Formula; Theory; Remark; Result
fluorine diffusing along a symmetric Σ3 (111)[1-10] tilt grain boundary in BCC tungsten; r²SCAN; this method missed its lab check; "energy of substitutional F above the most favourable F configuration there 0.61 eV; E(F_i) − E(most stable F state there) 0.00 eV"
F diffusion within the Σ5 symmetric tilt grain boundary with (210) boundary plane and [001] tilt axis in fcc Al; GGA-PBEsol; the same calculation in r2SCAN missed its lab check; "energy of substitutional F above the most favourable F configuration there 0.00 eV; energy of the F_Al–v_Al pair above the most favourable F configuration there 0.32 eV; E(F_i) − E(most stable F state there) 0.08 eV"
fluorine diffusing along a symmetric Σ3 (111)[1-10] tilt grain boundary in BCC molybdenum; r²SCAN; this method missed its lab check; "energy of substitutional F above the most favourable F configuration there 0.26 eV; E(F_i) − E(most stable F state there) 0.00 eV"